crystal & symmetry & case & method & result \\
\hline
ZnReO3F3 & #31 & (0 1 0) slab & r2SCAN+rVV10 & depth of the valence band maximum below the vacuum level in semilocal DFT 8.96 eV; semi-local DFT electron affinity (EA) 5.40 eV \\
tantalum molybdenum sulfide Ta2Mo7S2 & #139 & - & r2SCAN+rVV10 & E_form -0.3 eV/atom \\
Bi2MgCdZnBr12 & P312 & - & r²SCAN & volumetric mass density 4.79 g cm⁻³; formation energy ΔEcp relative to the most competing phases 29 meV per atom; cohesive energy per atom 2.50 eV/atom \\
pyrochlore Pr2Hf2O7 & - & - & r²SCAN & average volume per atom 14 Å^3/atom \\